DFT results

We ran r2SCAN+rVV10 on monoclinic TiNbSe4 in P2/m, No. 10 and found that its closest Ti–Se contact distance is 2.56 angstrom and its closest Nb–Se contact distance is 2.59 angstrom.
When hexagonal Sc3CoIn3Sn2 in P-62m, No. 189 is calculated with r2SCAN meta-GGA, the closest Co–In contact distance is 2.70 angstrom, the closest Sc–Co contact distance is 2.77 angstrom and the closest In–Sn contact distance is 2.88 angstrom.
When rhombohedral Nb3Cr8Al in R3m, No. 160 is calculated with r2SCAN meta-GGA, the first-neighbor distance r(Cr–Cr) is 2.41 angstrom, the closest Nb–Cr contact distance is 2.80 angstrom and the closest Cr–Al contact distance is 2.82 angstrom.
We ran r2SCAN meta-GGA on tetragonal Y2AuIn8 in P4/mmm, No. 123 and found that its closest Au–In contact distance is 2.84 angstrom, its first-neighbor distance r(In–In) is 3.17 angstrom and its closest Y–In contact distance is 3.24 angstrom.
We ran r2SCAN meta-GGA on rhombohedral RbAmO2 in R-3m, No. 166 and found that its closest Am–O contact distance is 2.39 angstrom and its closest Rb–O contact distance is 2.96 angstrom.
We ran r2SCAN meta-GGA on tetragonal V5Mn3 in P4/mmm, No. 123 and found that its closest V–Mn contact distance is 2.52 angstrom.
We ran r2SCAN+rVV10 on Na4Y3USe8 in R-3m and found that its closest Y–Se contact distance is 2.87 angstrom, its closest U–Se contact distance is 2.93 angstrom and its closest Na–Se contact distance is 2.97 angstrom.
When monoclinic CoPtCrO6 in C2/c, No. 15 is calculated with r2SCAN+U, the closest Cr–O contact distance is 1.90 angstrom, the closest Pt–O contact distance is 1.97 angstrom and the closest Co–O contact distance is 2.00 angstrom.